{"compound": "InGaAlP3", "space_group": "Cm", "system": "-0.8% biaxial strain in the (100) plane", "method": "DFT (PBEsol)", "volume per atom [Å³ per atom]": 21.6}
{"compound": "ordered Ta0.5Nb0.5MnRu2", "space_group": "R-3m", "system": "biaxially strained by -2% in the (0001) plane", "method": "DFT (PBE)", "ε_zz (z normal to the (0001) plane) [%]": 1.639}